We ran PBEsol ΔSCF on r2SCAN+rVV10 geometries on a surface Cu atom (bonded to 9 Cu, and to Sb of the adsorbate; level with the adsorbate-free surface's top heavy atom) beside intact adsorbed SbCl3 on bare Cu(111) (coverage 1.14 per nm²) (remark: its lab check passed, but had no case like this; at best metastable, as a reacted form is lower) and found that its Cu 2p3/2 core-level binding energy (CLBE, Fermi-level reference, aligned to one measured peak) is 933.09 eV and its Cu 2p3/2 chemical shift referenced to the substrate's own Cu 2p3/2 line is 0.28 eV.